Compound, Symmetry, Functional, Result
La2Tc2Cl, P63/mmc, r²SCAN+rVV10, interband contribution to ε_2 at 3 eV 19; interband contribution to ε_2 at 5 eV 8.2
Ba2Mg16Al intermetallic, "R3m, rhombohedral", r2SCAN, electronic density of states at the Fermi level N(E_F) 0.47 per eV per atom
Eu2GdSbO6, "I4/m, tetragonal", r2SCAN, shortest Sb–O bond length 1.98 angstrom; shortest Gd–O bond length 2.23 angstrom; shortest Eu–O bond length 2.60 angstrom
TaFeIrAl intermetallic, "F-43m, cubic", r2SCAN, intensity reflection coefficient at 450 nm 46 %; intensity reflection coefficient at 550 nm 46 %; intensity reflection coefficient at 633 nm 46 %; intensity reflection coefficient at 650 nm 46 %
manganese niobium oxide Mn3Nb6O11, "P-3m1, trigonal", r²SCAN+U shifted to the HSE06 gap, computed absorption edge offset above E_g 0.39 eV; photon energy hν at the 10 per micron onset of direct absorption 2.66 eV; α_dir(589 nm) 3.3 per μm; ideal solar cell efficiency for a 0.5 μm thick absorber with direct absorption only 19.8 %
barium yttrium antimonide Ba2YSb2, "Ibam, orthorhombic", r²SCAN+rVV10, K_0 33 GPa
yttrium gallium boride Y5Ga2B8, "P4/mbm, tetragonal", r2SCAN, enthalpy of formation -0.69 eV/atom
LaCoGeN, "P4/nmm, tetragonal", r2SCAN, enthalpy of formation -0.86 eV/atom